Computed values

Formula; Symmetry; Theory; Result
orthorhombic GaAlNAs; Pmc2_1, orthorhombic; hybrid DFT (HSE06); ω_max(Γ) of the simulation cell 562.0 1/cm
tetragonal CuRbO; I4/mmm, tetragonal; DFT (r2SCAN); "lowest ω_opt(Γ) (< 0 if imaginary) 49.04 1/cm; mean phonon thermal conductivity κph at a temperature of 300 K 1.933 W m⁻¹ K⁻¹; κL perpendicular to c at 300 K 1.903 W m⁻¹ K⁻¹; c-axis phonon thermal conductivity κph at T = 300 K 1.993 W m⁻¹ K⁻¹; average κL at 300 K (isotopically pure) 1.939 W m⁻¹ K⁻¹"